Simulation summary

## MnAu2Al [P63/mmc], neutral antisite gold on the aluminum sublattice (AuAl), 32-atom host supercell
DFT-PBEsol results
remark: doubtful
net μ_spin per cell: 33.9 μ_B

## ordered MgS0.6Se0.4 [Immm]
DFT-HSE06 results
reciprocal of the direction-averaged inverse hole effective mass: 0.553 mₑ

## BaMgSnAs2(100) surface [Cmc21], d_slab = 9.1 Å
DFT-PBEsol results
average nearest-neighbor distance ⟨d_NN⟩: 2.732 Å
film thickness t from the outermost nuclear positions: 6.941 Å
smallest interatomic separation: 2.557 Å

## Co3PtNi2 [P3m1]
EAM (force field) results
incompressibility: 177 GPa

## Ag2HgSiS3Se [Cm], (010) surface, 11.8 Å film
SCAN+rVV10 results
E_vac − E_VBM: 6.10 eV

## 4H-Ag(11-20) surface, d_slab = 8.6 Å
DFT-r2SCAN results
average nearest-neighbor distance ⟨d_NN⟩: 2.829 Å
film thickness t from the outermost nuclear positions: 7.091 Å
smallest interatomic separation: 2.811 Å

## TaTe5 [Cmcm], ultrathin sheet, layer number N = 1
rVV10 results
cleavage energy: 0.37 J/m2

## Cr5Fe3(010) surface [Cmmm], d_slab = 9.9 Å
EV93 results
remark: doubtful
DOS within ~0.2 eV of E_F: 0.889 states/eV per atom
electron spin polarization in an energy window around E_F: -12.58 %
maximum site-projected spin moment: 2.534 μ_B